crystal  symmetry  system  functional  remark  work function [eV]
MgScCu2  -  (10-10) film, about 11 Å thick (on the ordered crystal's own axes), with Ag for the outermost Cu  HSE  -  3.81
orthorhombic Pd₂B  #58  (110) surface, 13.8 Å film  r²SCAN  -  4.30
rhombohedral CoRhF₆  #148  (112̄0) surface, 12.4 Å film  GGA-PBEsol  -  7.42
monoclinic Ti₂CoIn  #12  (100) surface, 6.2 Å film  HSE  -  3.12
Ti2CuAl4  R3m  (11-20) surface, 5.6 Å film  WC  -  3.58
ZrAuIn  -  (10-10) film, about 12 Å thick (on the ordered crystal's own axes), with Ag for the outermost Au  HSE  -  3.87
tetragonal ScAg₈  #139  (110) surface, 18.3 Å film  GGA-PBEsol  -  4.35
CoSn2  I4/mcm  (101) surface, 4.1 Å film  r²SCAN+rVV10  doubtful  4.41
Mo3MnGa2C2  P3m1  (11-20) surface, 7.5 Å film  SOGGA  doubtful  4.13
rhombohedral Fe₂CoNi  #160  (112̄0) surface, 4.9 Å film  r²SCAN  doubtful: the cells may differ in a second way, such as a distortion that only some of them made, so their differences needn't come from the stated change  4.19
CaScHf2N4  Imma  (110) surface, 4.6 Å film  DFT-LDA  -  1.66
trigonal Co₂GaGe₂  #164  (0001) surface, 14.1 Å film  DFT-LDA  -  4.69
LaAuSi  P-6m2  (11-20) surface, 10.8 Å film  r²SCAN  -  3.67
HfNbCSn  -  (10-10) film, about 8 Å thick, with Ge for the outermost Sn  HISS  -  3.90
orthorhombic MgTiAu₄  #65  (010) surface, 4.3 Å film  WC  -  4.88
Ni₄Au₂Si₇  -  (001) film, about 8 Å thick, with Co for the outermost Ni  GGA-PBEsol  -  4.88
tetragonal NbCo₂Al₃  #123  (110) surface, 4.0 Å film  r²SCAN  -  4.50
TiAuZn₂  -  (110) film, about 9 Å thick, with Cd for the outermost Zn  vdW-DF2  -  4.75
tetragonal Au₄Ag₃Al  #123  (110) surface, 8.4 Å film  r²SCAN  -  4.59
tetragonal ordered In₀.₈Al₀.₂As  #82  (100) surface, 4.7 Å film  r²SCAN+rVV10  doubtful  4.40
tetragonal WRh₃Al₂  #123  (101) surface, 11.0 Å film  GGA-PBEsol  -  4.11
Sn5Te6  C2/m  (110) surface, 18.6 Å film  GGA-PBEsol  -  4.64
monoclinic ordered Sn₀.₄Si₀.₂Ge₀.₄  #12  (010) surface, 7.6 Å film  r²SCAN+rVV10  -  4.48
tetragonal WRu₃CoSi₅  #99  (110) surface, 6.2 Å film  r²SCAN  doubtful: the k-mesh, or the interpolation on it, may be too coarse  4.85
W7Mo5  C2/m  (100) surface, 20.0 Å film  r²SCAN  -  4.66
NbIr2  I41/amd  (001) surface, 18.0 Å film  r²SCAN  -  4.96
orthorhombic Sc₂Pt₄AlSi  #38  (010) surface, 7.1 Å film  GGA-PBEsol  -  4.05
tetragonal V₅RhPt₄  #123  (101) surface, 10.6 Å film  SOGGA  -  4.49
hexagonal HfPdIn  #189  (101̄0) surface, 19.7 Å film  r²SCAN  -  4.25
orthorhombic BaSrGe₃  #63  (001) surface, 6.3 Å film  rev-vdW-DF2  -  3.30
Co₃Pd  -  (0001) film, about 8 Å thick, with W for the outermost Pd  TM  -  5.25
TaCoCuAl  F-43m  (110) surface, 10.5 Å film  HSE  -  4.60